{"formula": "Cu3Sn", "sg": "P63/mmc", "xc": "PBEsol", "formation energy from the elements [eV/atom]": -0.03, "lab value": "Cu3Sn (ε): formation enthalpy -31 kJ/mol (298 K)"}
{"formula": "Ni₈Ir₂Fe", "sg": "C2/m, no. 12", "xc": "HSE06", "remark": "doubtful: it includes the strain energy of another functional's geometry", "formation energy from the elements [eV/atom]": -0.09}
{"formula": "Ag₅Lu", "sg": "C2/m, no. 12", "xc": "r2SCAN", "formation energy from the elements [eV/atom]": -0.11}
{"formula": "GaNaK₂I₄", "sg": "P2/m, no. 10", "xc": "SCAN+rVV10", "formation energy from the elements [eV/atom]": -1.43}
{"formula": "Ti2Pt2In", "sg": "P4/mbm", "xc": "r2SCAN", "formation energy from the elements [eV/atom]": -0.86}
{"formula": "NiCo₂VSi₅", "sg": "P3m1, no. 156", "xc": "r2SCAN", "formation energy from the elements [eV/atom]": -0.41}
{"formula": "TaAg₃SSe₃", "sg": "R3m, no. 160", "xc": "PBEsol", "formation energy from the elements [eV/atom]": -0.41}
{"formula": "orthorhombic CV₂", "xc": "LDA", "remark": "doubtful: it includes the strain energy of another functional's geometry", "formation energy from the elements [eV/atom]": -0.52, "lab value": "CV2 (phase not stated): formation enthalpy -147.5 kJ/mol (298 K)"}
{"formula": "HfLi₂Br₆", "sg": "P-31m, no. 162", "xc": "r2SCAN+rVV10", "remark": "doubtful: it includes the strain energy of another functional's geometry", "formation energy from the elements [eV/atom]": -1.89}
{"formula": "GaCuMn", "sg": "P6₃/mmc, no. 194", "xc": "BEEF-vdW", "remark": "doubtful: it includes the strain energy of another functional's geometry", "formation energy from the elements [eV/atom]": -0.08}
{"formula": "RuCeAsO", "sg": "P4/nmm, no. 129", "xc": "r2SCAN", "remark": "doubtful: it includes the strain energy of another functional's geometry", "formation energy from the elements [eV/atom]": -2.07}
{"formula": "MnNb₂Ta₂", "sg": "I4/mmm, no. 139", "xc": "TM", "remark": "doubtful: it includes the strain energy of another functional's geometry", "formation energy from the elements [eV/atom]": -0.08}
{"formula": "trichromium dicarbide (Cr₃C₂)", "sg": "R-3c, no. 167", "xc": "MACE-MPA-0 (machine-learned potential)", "formation energy from the elements [eV/atom]": -0.11, "lab value": "Cr3C2 (Pnma): formation enthalpy -85.4 kJ/mol (298 K)"}
{"formula": "CoNiCu2", "sg": "P2/m", "xc": "r2SCAN", "remark": "doubtful: it includes the strain energy of another functional's geometry", "formation energy from the elements [eV/atom]": 0.08}
{"formula": "In2Ga4As3Sb3", "sg": "P31m", "xc": "r2SCAN+SOC", "remark": "doubtful: it includes the strain energy of another functional's geometry", "formation energy from the elements [eV/atom]": -0.31}
{"formula": "Fe₄NbHf₅", "sg": "P4/mmm, no. 123", "xc": "PBEsol", "formation energy from the elements [eV/atom]": -0.25}
{"formula": "SnAu₂SrS₄", "sg": "I222, no. 23", "xc": "BEEF-vdW", "formation energy from the elements [eV/atom]": -0.78}
{"formula": "PtNa₄O₄", "sg": "I4/m, no. 87", "xc": "MACE-MPA-0 (machine-learned potential)", "formation energy from the elements [eV/atom]": -1.30}
{"formula": "SnInAu₂Ba", "sg": "I-4m2, no. 119", "xc": "r2SCAN", "formation energy from the elements [eV/atom]": -0.63}
{"formula": "HfSc₂BaO₆", "sg": "Pmc2₁, no. 26", "xc": "MACE-MPA-0 (machine-learned potential)", "formation energy from the elements [eV/atom]": -3.43}
{"formula": "Pt₂NbSeS₂Te₃", "sg": "Cm, no. 8", "xc": "PET-OMAD-S (machine-learned potential)", "remark": "doubtful: it includes the strain energy of another functional's geometry", "formation energy from the elements [eV/atom]": -0.40}
{"formula": "AuAg₂NTe₄", "sg": "P-42₁m, no. 113", "xc": "vdW-DF3-opt1", "formation energy from the elements [eV/atom]": 0.38}
{"formula": "PdCu₇Co", "sg": "Imm2, no. 44", "xc": "PBEsol", "formation energy from the elements [eV/atom]": 0.05}
{"formula": "ordered Sr₀.₇₅Ca₀.₂₅S", "sg": "P4/mmm, no. 123", "xc": "r2SCAN", "formation energy from the elements [eV/atom]": -2.47}